Calculated properties

formula & symmetry & system & functional & remark & surface energy [J/m²] \\
\hline
TaAu5 & P-62m & (10-10) surface, 4.3 Å film & HSE12s & doubtful: it includes the strain energy of another functional's geometry & 1.38 \\
HfPdNiAl & P63mc & (11-20) surface, 10.4 Å film & PET-OMat-S (machine-learned potential) & - & 1.79 \\
RhSn (11-20) surface & P6$_{3}$/mmc, no. 194 & 7.8 Å thick film & hybrid DFT (HSE06) & doubtful: it includes the strain energy of another functional's geometry & 1.43 \\
PtCuZn$_{3}$ (001) surface & C2/c, no. 15 & 4.3 Å thick film & DFT (PBEsol) & - & 1.21 \\
PtGaGe (110) surface & F-43m, no. 216 & 6.3 Å thick film & r2SCAN+SOC & - & 1.06 \\
HfNb$_{2}$N (101) surface & P4/nmm, no. 129 & 9.3 Å thick film & r2SCAN+SOC & doubtful: it includes the strain energy of another functional's geometry & 2.42 \\
Pb$_{4}$SnS$_{3}$Se$_{2}$ (010) surface & Imm2, no. 44 & 11.9 Å thick film & HISS+SOC & doubtful: it includes the strain energy of another functional's geometry & 0.01 \\
Ti$_{2}$VSi$_{2}$ (100) surface & P4/mbm, no. 127 & 9.6 Å thick film & vdW-DF2 & doubtful: it includes the strain energy of another functional's geometry & 2.12 \\
AuAlS$_{2}$ (001) surface & C2/c, no. 15 & 8.8 Å thick film & PET-MAD-S 1.6 (machine-learned potential) & - & 0.37 \\
Gd2Si2O7 & P21/c & (010) surface, 5.5 Å film & rigid-ion Morse (force field) & - & 1.05 \\
Zr2Ti3Ge4 & P21/c & (010) surface, 10.3 Å film & DFT (r2SCAN) & - & 2.17 \\
MgAg$_{3}$ (0001) surface & P6$_{3}$/mmc, no. 194 & 7.1 Å thick film & DFT (r2SCAN) & - & 0.91 \\
orthorhombic calcium metagermanate perovskite (100) surface & - & 8.0 Å thick film & DFT (r2SCAN) & - & 1.32 \\
Ac$_{4}$CoCl$_{5}$ (100) surface & Immm, no. 71 & 6.0 Å thick film & DFT (PBEsol) & - & 0.57 \\
MgCdSSe (010) surface & Pm, no. 6 & 10.4 Å thick film & mBEEF & doubtful: it includes the strain energy of another functional's geometry & 0.45 \\
CsVCl6 & C2/m & (010) surface, 17.2 Å film & hybrid DFT (HSE06) & - & 0.03 \\
BaCaBiBr & R-3m & (10-11) surface, 4.5 Å film & r2SCAN+rVV10 & - & 0.48 \\
Ag$_{3}$TeSe$_{4}$ (110) surface & Pmn2$_{1}$, no. 31 & 11.0 Å thick film & DFT (r2SCAN) & - & 0.08 \\
Ti$_{2}$TaCo$_{3}$ (101) surface & P4/mmm, no. 123 & 5.5 Å thick film & DFT (PBEsol) & - & 2.71 \\
Hf$_{2}$FePtSb$_{2}$ (110) surface & I-42d, no. 122 & 6.6 Å thick film & PBEsol+SOC & - & 1.82 \\
Sr$_{2}$LaRh (11-20) surface & R3m, no. 160 & 4.1 Å thick film & hybrid DFT (HSE06) & doubtful: it includes the strain energy of another functional's geometry & 0.38 \\
TiTe$_{4}$ (110) surface & P4/mcc, no. 124 & 13.7 Å thick film & DFT (PBEsol) & - & 0.28 \\
Ba$_{3}$TcO$_{6}$ (010) surface & C2/m, no. 12 & 9.0 Å thick film & DFT (r2SCAN) & - & 0.82 \\
BaAu (100) surface & Pnma, no. 62 & 4.1 Å thick film & rMS-RPBEl & doubtful: it includes the strain energy of another functional's geometry & 0.48 \\